Computed values

Task: estimate the r2SCAN result for Zn on the Sc sublattice at the Σ5 (310)[001] symmetric tilt GB of Cu3Au-type Al<sub>3</sub>Sc (solute coverage of one atom per 1.06 nm²) (remark: not checked against measurements).
Answer: segregation energy from a substitutional site in bulk Al3Sc (negative if bound) (most stable site) -1.03 eV

Task: estimate the r²SCAN+rVV10 result for isolated Hf(ads) at step B (triangular microfacet) of Cu(111) (remark: the adatom is metastable, as it's lower once it enters or rearranges the surface).
Answer: energy at the step's foot relative to the terrace -1.185 eV

Q: What does ωB97X-D3(BJ) give for the gas-phase oxidative addition of CH<sub>3</sub>OH to IrCl(CO)<sub>2</sub> to form IrH(CH<sub>3</sub>O)Cl(CO)<sub>2</sub>?
A: The reaction entropy at 298 K and 1 bar is -169.3 J/(mol K) and the zero-point contribution to the reaction enthalpy is 0.0 kJ/mol.

Q: What does transition-state theory on RPBE//r²SCAN+rVV10 give for the etch step (*CH2)SiF(CH3)2 + H2O(g) → *CH3 + SiF(CH3)2(OH)(g) (H2O breaking the last Si-C back bond) on SiO<sub>2</sub>(101) surface in the α-cristobalite phase with a silanol number of 4.9 OH/nm² (single silanols) (1.63 nm² surface cell) (remark: r2SCAN+rVV10 missed its lab check on barriers)?
A: The log10 of the rate of crossing the barrier in s⁻¹ (from the gas at 1 Torr, per free site, 25 °C) is -30.2, the log10 of the rate of crossing the barrier in s⁻¹ (from the gas at 1 Torr, per free site, 250 °C) is -16.2, the log10 of the rate of crossing the barrier in s⁻¹ (from the gas at 1 Torr, per free site, 600 °C) is -8.6, the log10 of the rate constant of crossing the barrier in s⁻¹ (from the adsorbed state, 25 °C) is -23.4 and the log10 of the rate constant of crossing the barrier in s⁻¹ (from the adsorbed state, 250 °C) is -7.8.

Q: What does HSE06 on r²SCAN geometries give for an extra La atom in amorphous SiOₓ with x = 1.75 (charge +3, Fermi level at mid-gap, mean over cells' lowest sites) (remark: not checked against measurements; the glass is a bond-switching model)?
A: The solution energy (against a free La atom) is -1.96 eV.

Task: estimate the HSE06 result for lanthanum incorporated on the aluminum sublattice complexed with hafnium incorporated on the aluminum sublattice in corundum (Al<sub>2</sub>O<sub>3</sub>) (charge +2, spin 1/2, about C1 symmetry, nucleus: Al with 6 O at 1.77 to 2.23 Å, 2.23 Å from the atom with the most spin) (remark: the isotropic part lacks core polarization).
Answer: isotropic ²⁷Al hyperfine coupling a -19.9 MHz and axial ²⁷Al hyperfine coupling b (A∥ = a + 2b) 0.35 MHz

Q: What does r2SCAN give for P bound to the Si vacancy in tetragonal MoSi<sub>2</sub> (I4/mmm, no. 139) (P coordinated by 5 Mo and 9 Si) (remark: not checked against measurements)?
A: The binding energy of interstitial P to the vacancy (positive if they attract, without zero-point energy) is 7.79 eV and the binding energy of interstitial P to the vacancy (positive if they attract, with zero-point energy) is 7.81 eV.

Q: What does PBEsol on r²SCAN+rVV10 geometries give for a shorted MIM capacitor with a wurtzite AlN(0001) dielectric and Pt(111) electrodes (8 cation planes thick, fcc Pt strained to fit the film, single domain, with 1/3 F added for each outermost cation at its top interface) (remark: not checked against measurements; an electrode reconstructed; an interface reacted)?
A: The difference between the polarities in the two interfaces' mean electron barrier (polarized up minus down) is -0.12 eV and the energy difference between the polarities (polarized up minus down) is -0.28 J/m².

Q: What does HSE06 give for scandium incorporated on the silicon sublattice complexed with oxygen incorporated on the carbon sublattice in 4H-SiC (4H polytype, charge 0, spin 1/2, on the hexagonal site of C and the quasi-cubic site of Si, about C1 symmetry, nucleus: O with 2 Si at 1.73 Å and 1 Sc at 2.05 Å, part of the defect, 2.54 Å from the atom with the most spin)?
A: The principal ¹⁷O hyperfine value (smallest in size) is -94.2 MHz, the principal ¹⁷O hyperfine value (middle in size) is -94.9 MHz, the principal ¹⁷O hyperfine value (largest in size) is -128 MHz and the core-polarization part of the isotropic ¹⁷O hyperfine coupling is 7.50 MHz.

Q: What does r2SCAN give for a near-interface O vacancy complexed with 2 H atoms at Al<sub>2</sub>O<sub>3</sub>/Al<sub>0.25</sub>Ga<sub>0.75</sub>N(0001) (interface 1, Al<sub>0.25</sub>Ga<sub>0.75</sub>N (0001) (Ga face)/amorphous Al<sub>2</sub>O<sub>3</sub>, d = 0.8 Å into the Al<sub>2</sub>O<sub>3</sub>) (remark: one site in one model; a metastable level in HSE06; the passivant doesn't stay bonded at the defect; includes a wider rearrangement of the stack; its depth differs with its charge; the same calculation in HSE06 missed its lab check)?
A: The transition level above valence band of Al0.25Ga0.75N (+4/+3) is 1.91 eV and the transition level above valence band of Al0.25Ga0.75N (+3/+2) is 0.28 eV.

Task: estimate the HSE06 result for In-Gd co-doped wurtzite AlN with 8.33% In and 8.33% Gd on the cation sites (cell and ions relaxed to zero stress, single Al<sub>40</sub>In<sub>4</sub>Gd<sub>4</sub>N<sub>48</sub> SQS cell) (remark: not checked against measurements).
Answer: lattice constant a 3.201 Å and lattice constant c 5.101 Å

Q: What does RPBE on rescaled PBEsol geometries give for atomic sulfur adsorbed on the (0001) surface of hexagonal Ru (P6<sub>3</sub>/mmc, no. 194) ((01-19) vicinal, no reconstruction, terraces averaging 10.5 Å in width separated by alternating A- and B-type steps, for the close-packed A-step with a square microfacet, coverage of one S per 8.1 Å of step) (remark: the same calculation in r2SCAN+rVV10 missed its lab check)?
A: The binding energy to the step (from its best terrace site to its best step site, positive if it gathers at steps) is 0.17 eV, the change in the step energy per length (on moving the S from the terrace to the step) is -21 meV/Å, the log10 of the ratio of its best step site's occupancy to its best terrace site's (dilute Boltzmann estimate at 25 °C) is 2.9, the log10 of the ratio of its best step site's occupancy to its best terrace site's (dilute Boltzmann estimate at 200 °C) is 1.8 and the log10 of the ratio of its best step site's occupancy to its best terrace site's (dilute Boltzmann estimate at 400 °C) is 1.3.

Task: estimate the r²SCAN on HSE06 geometries result for cadmium incorporated on the gallium sublattice complexed with boron incorporated on the gallium sublattice in GaN (charge 0, spin 1/2, about C1 symmetry, nucleus: Ga with 4 N at 1.93 to 2.03 Å, 2.03 Å from the atom with the most spin) (remark: the isotropic part lacks core polarization; in a test radical the isotropic part was over 25% off the all-electron value).
Answer: isotropic ⁶⁹Ga hyperfine coupling a -85.1 MHz and axial ⁶⁹Ga hyperfine coupling b (A∥ = a + 2b) 1.64 MHz

Task: estimate the HSE06 result for a near-interfacial C_i defect in the Al<sub>2</sub>O<sub>3</sub>-on-4H-SiC(0001) structure (0.5 Å past interface 2 into amorphous Al<sub>2</sub>O<sub>3</sub> on the 4H-SiC(000-1) C face, bonds to 1 C and 3 Si when charged +2, to 2 Al, 1 C and 1 Si when charged -4) (remark: one site in one model; one charge is only metastable; the glass itself may hold the carrier; includes a wider rearrangement of the stack; involves a charge that breaks a bond of the interface's own; the defect moves or rebonds away from this site; not converged with the cell's size; this method missed its lab check).
Answer: transition level above valence band of 4H-SiC (-3/-4) 3.07 eV, transition level below conduction band of 4H-SiC (-3/-4) 0.06 eV, transition level above valence band of amorphous Al2O3 (-3/-4) 5.48 eV and transition level below conduction band of amorphous Al2O3 (-3/-4) -0.04 eV

Q: What does r²SCAN+rVV10 give for a shorted metal-ferroelectric-metal structure of Pca2_1 Hf<sub>0.5</sub>Zr<sub>0.5</sub>O<sub>2</sub>(001) with Ta-terminated TaN(111) as top and bottom electrodes (8 cation planes thick, ordered alloy, rock-salt TaN strained to fit the film, abrupt single-domain model, polarization counted from cubic fluorite, with 1/2 H added for each outermost cation at its top interface, polarized toward the top interface, planes counted from the interface that the polarization points away from) (remark: not checked against measurements; an electrode reconstructed)?
A: The density of states at the Fermi level in cation plane 7 is 0.057 per eV per cation and the density of states at the Fermi level in cation plane 8 is 0.20 per eV per cation.

Q: What does r2SCAN give for a vacancy of O in MgO (Fm-3m) (net spin 0 μB at charge +2 and 1 μB at charge +1) (remark: this method missed its lab check)?
A: The transition level above valence band (+2/+1) is 1.77 eV and the transition level below conduction band (+2/+1) is 3.92 eV.